Simulation summary

(11-20) ordered In0.5Al0.5N surface (R3m), thickness t = 6.7 Å; PBE; average nearest-neighbor distance 1.915 angstrom; film thickness (nucleus to nucleus) 5.407 angstrom; shortest interatomic distance d_min 1.820 angstrom
Ni2Ag3, (100)-oriented film, approx. thickness 8 Å, Cu instead of the outermost Ag; PBE; highest spin moment of any atom 0.217 μ_B